According to PBE, Na6MnP4 (P63mc) has a calculated band gap on the k-point mesh, which may exceed the true gap (0 if below 0.1 eV) of 0.00 eV.
At the PBE+U level, Na2Fe2O3F2 (C2/m, monoclinic) shows a calculated band gap on the k-point mesh, which may exceed the true gap (0 if below 0.1 eV) of 3.06 eV.
At the r²SCAN level, RbMn3As5O19 (Cm, monoclinic) shows a calculated band gap on the k-point mesh, which may exceed the true gap (0 if below 0.1 eV) of 1.22 eV.
At the PBE+U level, Li3Fe4SnO8 (P-1, triclinic) shows a calculated band gap on the k-point mesh, which may exceed the true gap (0 if below 0.1 eV) of 1.55 eV.
At the r²SCAN level, Tl2VO2F (C2/m, monoclinic) shows a calculated band gap on the k-point mesh, which may exceed the true gap (0 if below 0.1 eV) of 0.00 eV.
At the r²SCAN level, Li2NiTa2O7 (Cmcm, orthorhombic) shows a calculated band gap on the k-point mesh, which may exceed the true gap (0 if below 0.1 eV) of 0.87 eV.
At the PBE level, Mn6Ni4Zn3 (I-43m, cubic) shows a calculated band gap on the k-point mesh, which may exceed the true gap (0 if below 0.1 eV) of 0.00 eV.
At the PBE level, Nd2NiAs2 (P63/mmc) (remark: 4f levels left out) shows a calculated band gap on the k-point mesh, which may exceed the true gap (0 if below 0.1 eV) of 0.00 eV.